Simulation summary

LDA on r2SCAN+rVV10 geometries predicts that an unsupported 6-cation-layer Hf<sub>0.5</sub>Zr<sub>0.5</sub>O<sub>2</sub> (100) slab cleaved from the antipolar Pbca phase (indexed using lattice parameters 10.0, 5.2 and 5.1 Å, alternating planes of hafnium and zirconium, uptake of 1 NH<sub>3</sub> per 27 Å² cell on each face) (remark: not checked against measurements; the bare film is only metastable) has a total-energy change on adsorption per NH<sub>3</sub> added to the pristine slab (negative if stabilizing) of -1.867 eV.